{"formula": "Pd3Ag4", "sg": "Immm", "case": "(010) surface, 4.0 Å film", "xc": "EAM (force field)", "surface energy γ [J/m^2]": 1.23}
{"formula": "Au3 In3 Sn2", "case": "slab model of the (110) surface, t_film ≈ 10 Å, surface ∥ parent {110}_tet, Sb replacing the outermost In", "xc": "PBEsol", "average nearest-neighbor distance ⟨dNN⟩ [Å]": 2.892, "height difference Δz between the highest and lowest atoms [Å]": 7.397, "distance from a substituent to the closest unsubstituted atom of the slab [Å]": 2.729}